| crystal | symmetry | case | functional | result |
|---|---|---|---|---|
| Ni4RhTa | F-43m, cubic | +0.75% biaxial strain in the (001) plane | DFT-LDA | density of states within about 0.2 eV of the Fermi level 1.168 states/eV per atom |
| P2V | P6/mmm, hexagonal | - | SCAN | density of states within about 0.2 eV of the Fermi level 0.773 states/eV per atom; mean Fermi velocity 5.013 10⁵ m/s |
| Cu2In | Cmcm, orthorhombic | - | HSE | density of states within about 0.2 eV of the Fermi level 0.224 states/eV per atom |
| HfSeH2 | Pmn21 | +2% uniaxial strain along [100] | GGA-PBEsol | density of states within about 0.2 eV of the Fermi level 0.010 states/eV per atom; energy relative to the unstrained cell 3.040 meV/atom; uniaxial stress, positive in tension 4.134 GPa |
| Al2C2V3W | P3m1, trigonal | - | AM05+SOC | density of states within about 0.2 eV of the Fermi level 0.545 states/eV per atom |
| ZrAlGe | P-62m | - | rSCAN | density of states within about 0.2 eV of the Fermi level 0.609 states/eV per atom |
| F6YZr | Fm-3m, cubic | +0.5% uniaxial strain along [110] | HSE | density of states within about 0.2 eV of the Fermi level 0.511 states/eV per atom; energy relative to the unstrained cell -10.42 meV/atom; uniaxial stress, positive in tension -0.176 GPa |
| AsCuZn | P63mc, hexagonal | - | SOGGA | density of states within about 0.2 eV of the Fermi level 0.092 states/eV per atom |
| CSn5 | P3m1, trigonal | - | vdW-DF | density of states within about 0.2 eV of the Fermi level 0.299 states/eV per atom |
| CMo2N2Nb2 | Imm2, orthorhombic | - | DFT-LDA | density of states within about 0.2 eV of the Fermi level 0.429 states/eV per atom |
| TiTaW2 | F-43m | - | r²SCAN | density of states within about 0.2 eV of the Fermi level 1.090 states/eV per atom; mean Fermi velocity 5.287 10⁵ m/s; shear modulus (Hill average) 78.21 GPa; Young's modulus (Hill average) 210.9 GPa; elastic constant C11 339.6 GPa; elastic constant C12 178.0 GPa |
| LaSiZn | P-6m2, hexagonal | +1% biaxial strain in the (0001) plane | GGA-PBEsol | density of states within about 0.2 eV of the Fermi level 0.868 states/eV per atom; mean Fermi velocity 2.855 10⁵ m/s; energy relative to the unstrained cell 2.470 meV/atom; mean in-plane stress, positive in tension 1.830 GPa |
| GeSiTi2V2 | P4mm, tetragonal | - | LAK | density of states within about 0.2 eV of the Fermi level 0.519 states/eV per atom |
| L12 Ir3Ti | Pm-3m, cubic | +1% biaxial strain in the (111) plane | WC | density of states within about 0.2 eV of the Fermi level 0.705 states/eV per atom; mean Fermi velocity 4.705 10⁵ m/s |
| B6MoSc2 | P6/mmm, hexagonal | - | HSE | density of states within about 0.2 eV of the Fermi level 0.118 states/eV per atom |
| AgCu3La2 | Pmm2, orthorhombic | - | SCAN+rVV10 | density of states within about 0.2 eV of the Fermi level 0.609 states/eV per atom |